| Formula | Space group | Case | Method | Remark | Result |
|---|---|---|---|---|---|
| gas-phase dissociative ionization e⁻ + Si(NMe2)3(NEtMe) → Si(NMe2)2(NEtMe)⁺ + NMe2 + 2 e⁻ | - | - | ωB97M-V//ωB97X-D3(BJ) | not checked against measurements | reaction threshold energy from thermochemistry at 0 K 9.07 eV |
| gas-phase reaction BaCl2 → BaCl + Cl | - | - | a collision-limit estimate on CCSD(T)//PBE0-D3(BJ) | not checked against measurements | log10 of the upper-bound first-order rate constant (s⁻¹) in the high-pressure limit at 200 °C -36.6; log10 of the upper-bound first-order rate constant (s⁻¹) in the high-pressure limit at 300 °C -27.5; log10 of the upper-bound first-order rate constant (s⁻¹) in the high-pressure limit at 400 °C -21.1 |
| CaPd2P2 | I4/mmm | - | TASK | not checked against measurements | Sharvin conductance per unit area through the (001) plane 0.655 ×10¹⁵ S/m²; Sharvin conductance per unit area through the (100) plane 0.484 ×10¹⁵ S/m²; Sharvin conductance per unit area through the (110) plane 0.496 ×10¹⁵ S/m²; Sharvin conductance per unit area through the (101) plane 0.533 ×10¹⁵ S/m²; Sharvin conductance per unit area through the (111) plane 0.513 ×10¹⁵ S/m²; direction-averaged specific Sharvin conductance 0.565 ×10¹⁵ S/m² |
| the gas-phase ion-pair formation e⁻ + HfCl3(NC4H8) → HfCl2(NC4H8)⁺ + Cl⁻ + e⁻ | - | ligand: pyrrolidino | PBE0-D3(BJ)//ωB97X-D3(BJ) | not checked against measurements | reaction threshold energy from thermochemistry at 0 K 8.40 eV |
| CCHCH(O)CC(a) → CCCHO(a) + CHC(a) on the ruthenium (10-15) surface | - | - | rev-vdW-DF2 | this method missed its lab check | ETS − EIS, with the adsorbed reactant as initial state 0.99 eV |
| SiH3(ads) on (CH3)3CN-precovered Mo(110) with a (CH3)3CN areal density of 1.7 × 10^14 cm⁻² | - | in-plane cell area 1.75 nm² | rev-vdW-DF2 | this method missed its lab check on clean surfaces; an adsorbed state may be short-lived; the clean surface's cell may differ in width | E_ads − E_ads(clean surface), positive if weaker -0.08 eV |
| freestanding HfO2 membrane with (101) faces and 5 cation layers, derived from the tetragonal P42/nmc polymorph | - | indexed with a = 3.6 Å, b = 3.6 Å, c = 5.2 Å, 4 × (O → NH) per 45 Å² on each surface | one-shot HSE06 on r2SCAN+rVV10 orbitals and geometries | not checked against measurements; it may have no barrier to the lower form; sensitive to the arrangement of H; only metastable; the k-mesh can miss a band edge | ionisation energy (mean of both faces) 5.50 eV; mean of the top- and bottom-surface EAs 0.72 eV; theoretical VBM–CBM gap (counting any surface states) 4.77 eV |
| C11b WSi2 (105)[010] symmetric tilt grain boundary | - | - | r²SCAN | - | largest interstitial void radius, measured to the nearest nucleus 2.10 angstrom |
| Sc-doped tetragonal (P42/nmc) HfO2 with Sc on 6.25% of cation sites and compensating vacancies on 1.56% of O sites | - | polar-phase (111) in-plane lattice, ε∥ = -3%, this phase in its lowest-energy epitaxial orientation, single quasirandom Hf30Sc2O63 supercell | r²SCAN | not checked against measurements; the tetragonal cell is distorted, and is tetragonal only on average | shortest axis of the pseudocubic unit cell 5.114 angstrom; intermediate axis length of the pseudocubic unit cell 5.117 angstrom; max(apc, bpc, cpc) 5.261 angstrom |
| non-crystalline InGaZnO4 | - | O vacancy holding one H (charge 0; as H on metal; the missing O was bonded to 1 In, 1 Ga and 1 Zn; nearest metals Ga at 1.8 Å, Zn at 2.1 Å, In at 2.5 Å, Zn at 2.7 Å and Zn at 3.2 Å) | HSE06 on r2SCAN geometries | not checked against measurements; a learned potential made the glass; it may ionize in a larger cell; this form is never the stable one in HSE06 | rms EPR linewidth ΔB_rms (whole pattern, In, Ga and H hyperfine structure) 646.7 mT; square root of the second central moment of the full EPR spectrum due to In, Ga and H hyperfine interactions without the nucleus contributing most 22.5 mT; PR_spin (fraction of cell, ≈170 atoms) 0.031 |
| single rhodium adatom on rhodium (111) with germanium on a quarter of the top-layer lattice sites | - | - | RPBE | not checked against measurements; the added element's arrangement is assumed | ΔE_hop, easy direction 0.581 eV; energy barrier for the exchange mechanism with a surface atom 0.982 eV |
| antipolar orthorhombic (Pbca) HfO2 with La on 12.5% of the cation sites and W on 6.25% of the cation sites | - | stress-free, one quasi-random Hf26La4W2O64 cell | r2SCAN+rVV10 | not checked against measurements | shortest axis of the pseudocubic unit cell 5.077 angstrom; intermediate axis length of the pseudocubic unit cell 5.123 angstrom; max(apc, bpc, cpc) 5.286 angstrom |
| low-k organosilicate glass (SiCOH) with a 1:3 CH3:Si ratio (Si30C10O55H30 supercell) | - | reaction Si-CH3 + NH3 → Si-NH2 + CH4 of one molecule with one Si-CH3 bond, transition state for one representative 1.83 Å Si–C bond, attacked Si coordinated by 3 O and 1 C, leaving C by 3 H and 1 Si at 110°, 111° and 111° to that bond | r2SCAN+rVV10 | the glass is a bond-switching model | Bader effective charge of the Si being attacked 3.18 e; leaving C Bader charge -0.60 e; q_Bader(N of the molecule) -1.49 e; AIM charge on the hydrogen atom being transferred 0.38 e |
| amorphous Al2O3 with an unpassivated surface | - | reaction Al* + 3 HCl(g) + PMe3(g) → Al vacancy holding 3 H + AlCl3(PMe3)(g) at a top Al atom (originally bonded to 3 O), surface area of 1.11 nm² per cell | rev-vdW-DF2//r2SCAN+rVV10 | not checked against measurements; one patch of a glass that a learned potential made | overall reaction energy per atom removed -3.42 eV |
| w-ZnO:Cd with Cd at 25% of cation sites | - | (0001) film, biaxial strain ε = +2%, one quasi-random cation arrangement in a Zn36Cd12O48 cell | r2SCAN+rVV10 | not checked against measurements | longitudinal bulk acoustic wave velocity along the c axis, open circuit 5.46 km s⁻¹ |
| dehydrated amorphous SiO2 surface exposing strained silicon atoms and bearing 1.4 free OH groups per square nanometer | - | N atom (bonded to 3 C, and to Si of the surface) of intact adsorbed NEt3, surface coverage 0.69 nm⁻² | HSE06 ΔSCF on r2SCAN+rVV10 geometries | not checked against measurements; one small patch, and a learned potential made the glass; the surface is metastable, as it has a lower form | core-level N 1s binding-energy shift (relative to N bonded to 3 C in gaseous NEt3) 2.51 eV |